Calculated properties

[PBEsol ΔSCF on r2SCAN+rVV10 geometries] clean Pd(111) surface, surface Pd atom (bonded to 9 Pd, and to C of the adsorbate; 0.2 Å above the adsorbate-free surface's top heavy atom; one of 2 alike) beside reacted AlEt3 (split into C2H5Al (on Pd) and 2 × C2H5 (on Pd)), at a coverage of 0.95/nm² (remark: its lab check passed, but had no case like this; other products may be lower): core-level Pd 3d5/2 binding energy (from the Fermi level, calibrated to one measured line) = 335.78 eV, core-level Pd 3d5/2 binding-energy shift (relative to the substrate's own line) = 0.69 eV
[transition-state theory on rev-vdW-DF2//r2SCAN+rVV10] (101) face of α-cristobalite (SiO₂) bearing 4.9 single silanols (≡Si–OH) per square nanometre, reaction O-SnBr3* + H2O → O-SnBr2(OH)* + HBr (co-reactant's ligand exchange; following O-H* + SnBr4 → O-SnBr3* + HBr; the grafted Sn is bonded to one O of the surface), lateral cell size 1.63 nm² (remark: r2SCAN+rVV10 missed its lab check on barriers; the products lie above the transition state): log10 of the rate constant of crossing the barrier in s⁻¹ (from the adsorbed state, 300 °C) = 4.0, log10 of the rate constant of crossing the barrier in s⁻¹ (from the adsorbed state, 400 °C) = 5.2
[r2SCAN on r2SCAN+rVV10 geometries] hydroxyl-terminated wurtzite ZnO(0001) with bridging OH at a surface density of 5.6 nm⁻², C atom (in C4H10Al; bonded to 3 H and C; 1.5 Å above the adsorbate-free surface's top heavy atom) of reacted AlEt3 (split into C4H10Al (on O) and C2H5 (on Zn)), at a coverage of 0.92/nm² (remark: the slab has an unscreened polarization field; other products may be lower): Bader charge of C (ground state) = 0.07 e, Bader charge of C (with the core hole, counting its charge) = -1.08 e, adsorbate's gain of Bader electrons with the core hole (which overstates the charge transfer) = 0.15
[transition-state theory on PBEsol with r2SCAN+rVV10's prefactor] individual S atom on the (100) surface of Rh (remark: the same calculation in r2SCAN+rVV10 missed its lab check on barriers): rate per path of hopping in the easiest direction (25 °C) = 6.3e-09 s⁻¹, rate per path of hopping in the easiest direction (100 °C) = 9.9e-05 s⁻¹, rate per path of hopping in the easiest direction (250 °C) = 6.0 s⁻¹, rate per path of hopping in the easiest direction (400 °C) = 2700 s⁻¹